With DFT-HSE06, we obtain for an As atom occupying a Zr lattice site in triclinic HfZrO4 (hafnium zirconate) [P-1] (ordered alloy, elemental reference states for all atomic chemical potentials) (remark: a hybrid suits this metal reservoir poorly; not checked against measurements) a formation energy with the Fermi level at midgap of 8.15 eV, a preferred defect charge q with the electron chemical potential at mid-gap of -1 e, an E_form at the VBM (q = +1) of 6.21 eV and an E_form at the VBM (q = -1) of 10.87 eV. Calculations on Co in an interstitial position in GaAs (gallium monoarsenide) (atoms exchanged with reservoirs of the pure elements) with rev-vdW-DF2 with HSE06 band edges (remark: a lower state may be missing; not checked against measurements) yield a formation energy with the Fermi level at midgap of 2.29 eV and a preferred defect charge q with the electron chemical potential at mid-gap of 1 e. Calculations on a Nb atom occupying an In lattice site in rhombohedral ZnInGaO4 (IGZO) [R3m] (atoms exchanged with reservoirs of the pure elements) with r2SCAN with HSE06 band edges (remark: not checked against measurements) yield a formation energy with the Fermi level at midgap of -4.16 eV and a preferred defect charge q with the electron chemical potential at mid-gap of 2 e. Calculations on a Mo atom occupying an Al lattice site in cubic AlIn3As4 [P-43m] (ordered alloy, elemental reference states for all atomic chemical potentials) with DFT-HSE06 (remark: a hybrid suits this metal reservoir poorly; not checked against measurements) yield a formation energy with the Fermi level at midgap of 2.54 eV, a preferred defect charge q with the electron chemical potential at mid-gap of 1 e, an E_form at the VBM (q = +1) of 2.03 eV and an E_form at the VBM (q = 0) of 3.02 eV. Calculations on interstitial Na in ZrO2 [P42/nmc] (with the pure elements as reservoirs) with rev-vdW-DF2 with HSE06 band edges (remark: a lower state may be missing; not checked against measurements) yield a formation energy with the Fermi level at midgap of 1.33 eV and a preferred defect charge q with the electron chemical potential at mid-gap of 1 e. Calculations on a C atom occupying a Cd lattice site in wurtzite cadmium monosulfide [P6_3mc] (atoms exchanged with reservoirs of the pure elements) with DFT-HSE06 (remark: not checked against measurements) yield a formation energy with the Fermi level at midgap of 5.50 eV, a preferred defect charge q with the electron chemical potential at mid-gap of 1 e, an E_form at the VBM (q = +2) of 3.32 eV, an E_form at the VBM (q = +1) of 4.39 eV and an E_form at the VBM (q = 0) of 6.61 eV. Calculations on F in an interstitial position in tausonite (strontium titanium trioxide) (atoms exchanged with reservoirs of the pure elements) with rev-vdW-DF2 with HSE06 band edges (remark: a lower state may be missing; not checked against measurements) yield a formation energy with the Fermi level at midgap of -0.72 eV and a preferred defect charge q with the electron chemical potential at mid-gap of 1 e. With r2SCAN+rVV10 with HSE06 band edges, we obtain for interstitial O in zinc-blende InSb [F-43m] (with the pure elements as reservoirs) (remark: an unsure finite-size correction; a lower state may be missing; not checked against measurements) a formation energy with the Fermi level at midgap of -1.03 eV and a preferred defect charge q with the electron chemical potential at mid-gap of 0.00 e. With DFT-HSE06, we obtain for As in an interstitial position in Ge (germanium) (atoms exchanged with reservoirs of the pure elements) (remark: an unsure finite-size correction; a lower state may be missing; not checked against measurements) a formation energy with the Fermi level at midgap of 3.82 eV, a preferred defect charge q with the electron chemical potential at mid-gap of 1 e, an E_form at the VBM (q = +1) of 3.44 eV and an E_form at the VBM (q = -1) of 4.30 eV. With r2SCAN+rVV10 with HSE06 band edges, we obtain for a Cd atom occupying a W lattice site in tungstenite (tungsten(IV) sulfide) [P6_3/mmc] (atoms exchanged with reservoirs of the pure elements) (remark: not checked against measurements) a formation energy with the Fermi level at midgap of 5.34 eV and a preferred defect charge q with the electron chemical potential at mid-gap of -1 e. Calculations on a Ti atom occupying a B lattice site in monoclinic Al7BN8 [Cm] (ordered alloy, elemental reference states for all atomic chemical potentials) with DFT-HSE06 (remark: a hybrid suits this metal reservoir poorly; not checked against measurements) yield a formation energy with the Fermi level at midgap of -2.57 eV, a preferred defect charge q with the electron chemical potential at mid-gap of 1 e, an E_form at the VBM (q = +1) of -5.09 eV, an E_form at the VBM (q = 0) of -2.02 eV and an E_form at the VBM (q = -1) of 2.27 eV. With rev-vdW-DF2 with HSE06 band edges, we obtain for an As atom occupying a Si lattice site in alpha-trisilicon tetranitride (6c Wyckoff site, 4 N neighbors at an average of 1.74 Å, chemical potentials referenced to the elemental phases (Δμ_i = 0)) (remark: not checked against measurements) a formation energy with the Fermi level at midgap of 5.55 eV and a preferred defect charge q with the electron chemical potential at mid-gap of 1 e.